Calculated properties

Formula & Space group & Method & Result & observed \\
\hline
Cu2 Ge1 S2 Te1 & Cc & DFT-r2SCAN & D$_{calc}$ 5.20 g/cc; E$_{hull}$ (compound itself excluded from the hull) 64 meV per atom; crystal binding energy relative to isolated atoms 3.56 eV per atom & - \\
La4 Ni1 Sn8 & Pmm2 & r2SCAN+rVV10 & D$_{calc}$ 7.22 g/cc; E$_{hull}$ (compound itself excluded from the hull) 15 meV per atom; crystal binding energy relative to isolated atoms 4.56 eV per atom; DOS at the Fermi level 0.36 per eV per atom & - \\
Ir1 Ti1 Zn2 & I4/mmm & DFT-r2SCAN & D$_{calc}$ 11.01 g/cc; crystal binding energy relative to isolated atoms 4.11 eV per atom; DOS at the Fermi level 0.364 per eV per atom & - \\
As1 Ba24 Mn7 O40 & Imm2 & r2SCAN+U & D$_{calc}$ 5.80 g/cc; E$_{hull}$ (compound itself excluded from the hull) 47 meV per atom & - \\
Ag16 Ca7 Cu1 Se16 & Cm & HSEsol & D$_{calc}$ 6.20 g/cc; E$_{hull}$ (compound itself excluded from the hull) 28 meV per atom & - \\
ZnGeTeO6 & P42nm & DFT-r2SCAN & D$_{calc}$ 6.41 g/cc; E$_{hull}$ (compound itself excluded from the hull) 10 meV per atom; crystal binding energy relative to isolated atoms 4.17 eV per atom & - \\
Mn3 Ta1 & P3m1 & DFT-PBEsol & D$_{calc}$ 11.67 g/cc; E$_{hull}$ (compound itself excluded from the hull) 21 meV per atom; DOS at the Fermi level 1.40 per eV per atom & - \\
calcium tellurite & P2$_{1}$ & r2SCAN+rVV10 & D$_{calc}$ 4.33 g/cc; E$_{hull}$ (compound itself excluded from the hull) 21 meV per atom; crystal binding energy relative to isolated atoms 4.82 eV per atom & - \\
C15 O48 Si1 Ti8 & P1 & r2SCANh & D$_{calc}$ 2.66 g/cc; E$_{hull}$ (compound itself excluded from the hull) 54 meV per atom & - \\
alacranite (As$_{8}$S$_{9}$) & - & r2SCAN+rVV10 & D$_{calc}$ 3.45 g/cc; E$_{hull}$ (compound itself excluded from the hull) 5 meV per atom; crystal binding energy relative to isolated atoms 3.23 eV per atom & density = 3.43 g/cm³ (alacranite, directly measured) \\
Co7 Mn9 & Pm$\bar{3}$m & DFT-r2SCAN & D$_{calc}$ 7.96 g/cc; E$_{hull}$ (compound itself excluded from the hull) 56 meV per atom; crystal binding energy relative to isolated atoms 4.03 eV per atom; DOS at the Fermi level 0.62 per eV per atom & - \\
As2 Mg1 Zn2 & P$\bar{3}$m1 & r2SCAN+rVV10 & D$_{calc}$ 5.39 g/cc; E$_{hull}$ (compound itself excluded from the hull) -29 meV per atom; crystal binding energy relative to isolated atoms 2.69 eV per atom & - \\
Nb3 Te1 & P4/nmm & rev-vdW-DF2 & D$_{calc}$ 8.20 g/cc; E$_{hull}$ (compound itself excluded from the hull) 15 meV per atom; DOS at the Fermi level 0.79 per eV per atom & - \\
monoclinic silver orthovanadate & - & r2SCAN+rVV10 & D$_{calc}$ 6.46 g/cc; E$_{hull}$ (compound itself excluded from the hull) -38 meV per atom; crystal binding energy relative to isolated atoms 4.50 eV per atom & - \\
ZnBe2S3 & Fdd2 & DFT-r2SCAN & D$_{calc}$ 3.10 g/cc; E$_{hull}$ (compound itself excluded from the hull) 18 meV per atom; crystal binding energy relative to isolated atoms 4.10 eV per atom & - \\
Ag1 La4 Te3 & P2/c & DFT-r2SCAN & D$_{calc}$ 6.45 g/cc; E$_{hull}$ (compound itself excluded from the hull) 35 meV per atom; crystal binding energy relative to isolated atoms 4.58 eV per atom; DOS at the Fermi level 0.84 per eV per atom & - \\
Al4 Ge1 S4 & Pa$\bar{3}$ & DFT-r2SCAN & D$_{calc}$ 2.68 g/cc; E$_{hull}$ (compound itself excluded from the hull) -51 meV per atom; crystal binding energy relative to isolated atoms 4.31 eV per atom & - \\
Ca1 La2 Se4 & I$\bar{4}$2d & DFT-r2SCAN & D$_{calc}$ 5.66 g/cc; E$_{hull}$ (compound itself excluded from the hull) 15 meV per atom; crystal binding energy relative to isolated atoms 5.20 eV per atom & - \\
Hg3BeTe4 & P-43m & r2SCAN+rVV10 & D$_{calc}$ 7.44 g/cc; E$_{hull}$ (compound itself excluded from the hull) 28 meV per atom; crystal binding energy relative to isolated atoms 2.21 eV per atom & - \\
Ru1 Te4 Zr4 & I4/m & DFT-r2SCAN & D$_{calc}$ 7.29 g/cc; E$_{hull}$ (compound itself excluded from the hull) 130 meV per atom; crystal binding energy relative to isolated atoms 5.11 eV per atom; DOS at the Fermi level 0.48 per eV per atom & - \\
B1 Pd1 Rh1 & Fdd2 & r2SCAN+rVV10 & D$_{calc}$ 10.18 g/cc; E$_{hull}$ (compound itself excluded from the hull) -15 meV per atom; crystal binding energy relative to isolated atoms 5.87 eV per atom; DOS at the Fermi level 0.41 per eV per atom & - \\
Rb1 Te5 Ti3 & P6/mmm & r2SCAN+rVV10 & D$_{calc}$ 5.50 g/cc; E$_{hull}$ (compound itself excluded from the hull) 55 meV per atom; crystal binding energy relative to isolated atoms 4.04 eV per atom; DOS at the Fermi level 0.30 per eV per atom & - \\
Er1 O40 Sc15 Sr16 & Cm & DFT-r2SCAN & D$_{calc}$ 4.56 g/cc; E$_{hull}$ (compound itself excluded from the hull) 76 meV per atom & - \\
inverse perovskite Nd$_{3}$InN & - & DFT-r2SCAN & D$_{calc}$ 7.34 g/cc; E$_{hull}$ (compound itself excluded from the hull) -111 meV per atom; DOS at the Fermi level 0.36 per eV per atom & - \\
Al2 Pm1 Zn2 & I4/mmm & DFT-r2SCAN & D$_{calc}$ 5.83 g/cc; E$_{hull}$ (compound itself excluded from the hull) -81 meV per atom; DOS at the Fermi level 0.26 per eV per atom & - \\
C1 Cu1 F3 O3 S1 & R$\bar{3}$ & r2SCAN+rVV10 & D$_{calc}$ 3.25 g/cc; E$_{hull}$ (compound itself excluded from the hull) 228 meV per atom; crystal binding energy relative to isolated atoms 4.22 eV per atom & - \\
La2Rh2In & P4/mbm & DFT-r2SCAN & D$_{calc}$ 8.50 g/cc; E$_{hull}$ (compound itself excluded from the hull) 37 meV per atom; crystal binding energy relative to isolated atoms 5.01 eV per atom; DOS at the Fermi level 0.56 per eV per atom & - \\
O24 Ru1 Sn11 & Pmmm & HSEsol & D$_{calc}$ 7.09 g/cc; E$_{hull}$ (compound itself excluded from the hull) 8 meV per atom & - \\
Ag2 Mg1 S4 Sn1 & I$\bar{4}$2m & r2SCAN+rVV10 & D$_{calc}$ 4.29 g/cc; E$_{hull}$ (compound itself excluded from the hull) 41 meV per atom; crystal binding energy relative to isolated atoms 3.63 eV per atom & - \\
ScMoB2 & Amm2 & DFT-r2SCAN & D$_{calc}$ 5.91 g/cc; E$_{hull}$ (compound itself excluded from the hull) 53 meV per atom; crystal binding energy relative to isolated atoms 6.13 eV per atom; DOS at the Fermi level 0.35 per eV per atom & - \\
B2 Hf1 Ru1 & Pnma & DFT-r2SCAN & D$_{calc}$ 11.13 g/cc; E$_{hull}$ (compound itself excluded from the hull) 45 meV per atom; crystal binding energy relative to isolated atoms 7.04 eV per atom; DOS at the Fermi level 0.18 per eV per atom & - \\
Ag1 Ga1 Se1 Te1 & I2$_{1}$2$_{1}$2$_{1}$ & DFT-r2SCAN & D$_{calc}$ 5.76 g/cc; E$_{hull}$ (compound itself excluded from the hull) 14 meV per atom; crystal binding energy relative to isolated atoms 3.05 eV per atom & - \\